{"formula": "wurtzite gallium(III) nitride", "sg": "P6_3mc, hexagonal", "case": "defect pair of interstitial Li and a Cd atom occupying a Ga lattice site, charge +1, spin 1/2, about Cs symmetry, nucleus: Ga with 4 N at 1.94 to 1.95 Å, 3.49 Å from the atom with the most spin", "xc": "r²SCAN on HSE06 geometries", "⁶⁹Ga quadrupolar coupling constant C_Q [MHz]": -1.34, "local spin population from Voronoi analysis [electrons]": -0.002}